DFT results

crystal; case; method; remark; result
TiN(111) where the next N layer is entirely NH; reaction N-H* + SiCl4 → N-SiCl3* + HCl (first ligand exchange), 0.93 nm² simulation cell; transition-state theory on r2SCAN+rVV10; "this method missed its lab check on barriers; a higher saddle may lie on the way"; "log₁₀ of the first-order rate constant for reaction from the adsorbed state, in s⁻¹, at 300 °C 2.2; log₁₀ of the first-order rate constant for reaction from the adsorbed state, in s⁻¹, at 400 °C 3.6"
P-for-Si substitution near the SiO2/Si3N4 interface; site with 1 N and 3 O neighbors in amorphous SiO2, 0.9 Å away from interface 2; DFT-r2SCAN; "one site in one model; shallow levels aren't counted"; "lowest-formation-energy charge state with the Fermi level at the valence band edge of amorphous Si3N4 1 e; most stable charge state when E_F lies at the CBM of a-Si3N4 -1 e"